At the r2SCAN level, a S-on-Zn antisite in zinc-blende ZnS (q = 0, C3v) (remark: the structure may be metastable in r2SCAN; the structure changed as it relaxed; may depend on the cell's size and k-points) shows an average distance between the defect S atom and 3 neighboring S atoms of 2.343 Å and a net μ_spin of 0 μB.